Simulation summary

(010)-oriented Hf$_3$In$_2$PdPt$_2$Zn surface [Amm2, no. 38], 6.4 Å film | HSE06 (remark: doubtful: it includes the strain energy of another functional's geometry) | E$_{surf}$: 1.85 J m⁻²
ordered Na$_{0.5}$Li$_{0.5}$VSe$_2$ [C2/m, no. 12] | MACE-MPA-0 (machine-learned potential) | cell volume per atom: 19.4 Å³ per atom
FeMnNi$_7$Pt$_2$ [Cm, no. 8] | LDA | total magnetic moment per atom: 1.00 μ_B/atom
ordered In$_{0.4}$Al$_{0.6}$P$_{0.4}$As$_{0.6}$ [Imm2, no. 44], Al$_\text{P}^{0}$ center (next to 4 Al), 30-atom cell | r2SCAN | mean outward displacement of first-shell atoms from the defect site: 0.137 Å | max. displacement of host atoms: 0.199 Å
As$_6$Ca$_3$HfSc$_2$ [C2/m, no. 12], V$_\text{As}^{0}$ center (site 2 of 2), 36-atom cell | HSE06 | density of states N(E) averaged over approximately E$_F$ ± 0.4 eV: 0.229 states/eV per atom
SrAu3Sn2 [C2/m] | r2SCAN+SOC (remark: doubtful: it includes the strain energy of another functional's geometry) | formation energy from the elements: -0.48 eV per atom
Cd$_4$Hg$_2$S$_5$Te [C222, no. 21], V$_\text{S}^{0}$ center (site 1 of 3), 24-atom cell | DD-r2SCANH | calculated largest eigenvalue gap in the neighborhood of the Fermi level: 2.243 eV | calculated energy gap between occupied and unoccupied states: 2.243 eV
stannite CdCu$_2$Se$_4$Sn [I$\bar{4}$2m, no. 121], Mn$_\text{Cu}$ center, 25% Mn | PBEsol+DMFT | maximum long-time d-shell magnetic moment in the paramagnetic phase: 4.784 Bohr magnetons | maximum instantaneous local moment of a d shell: 4.808 Bohr magnetons